LaZr₂Sn [Cmcm]; DFT (r2SCAN); calculated electronic band gap: 0.00 eV
RbK₂AlF₆ [P2₁/c]; DFT (r2SCAN); per-atom electron population of the occupied F(2p) states: 5.8; occupied F 2p band center relative to the valence band maximum: -1.21 eV
PbMgCdCl6 [P-31c]; r²SCAN+rVV10 shifted to the HSE06 gap; n(E ⊥ c) at 589 nm: 1.94; refractive index n in the crystallographic c direction at λ = 589 nm: 1.93
PuNBr [P4/nmm]; r²SCAN+rVV10; absolute value of the spin moment μS at the Pu site (SOC included): 3.51 μ_B; absolute value of the spin moment μS at the N site (SOC included): 0.21 μ_B; total spin moment (SOC included): 3.84 μB per formula unit